crystal & symmetry & case & method & surface energy γ [J/m2] \\
\hline
tetragonal ZnIn$_{2}$Te$_{4}$ (zinc indium telluride) & I$\bar{4}$ & (101) facet & r2SCAN & 0.3 \\
pyrophanite (manganese(II) titanate) & R$\bar{3}$ & (10$\bar{1}$7) facet & r2SCAN+U & 1.0 \\
(010)-oriented orthorhombic Sc$_{5}$Al$_{2}$O$_{2}$ surface & Imma & - & r2SCAN & 1.0 \\
(100)-oriented monoclinic MnNi$_{3}$Ga surface & C2/c & - & r2SCAN & 1.8 \\
(111)-oriented CsCl-type YbPd surface & - & - & r2SCAN & 1.1 \\
Y3InS6 & Cmc21 & (131) surface & r2SCAN & 0.7 \\
(131)-oriented orthorhombic Hf$_{4}$O surface & Cmce & - & r2SCAN & 2.2 \\
(40$\bar{1}$)-oriented monoclinic LiTi$_{2}$S$_{4}$ surface & C2/m & - & r2SCAN+rVV10 & 0.5 \\
angelellite (Fe$_{4}$O$_{3}$(AsO$_{4}$)$_{2}$) & P$\bar{1}$ & (1$\bar{1}$1) facet & r2SCAN+U & 0.7 \\
PrNi2Bi2 & P4/nmm & (211) surface, no spin & r2SCAN+rVV10 & 0.9 \\
(201)-oriented monoclinic Rh$_{4}$ZnSi$_{2}$ surface & C2/m & - & r2SCAN & 1.6 \\
(20$\bar{2}$1)-oriented δ-AuSn surface & P6$_{3}$/mmc & - & r2SCAN & 0.7 \\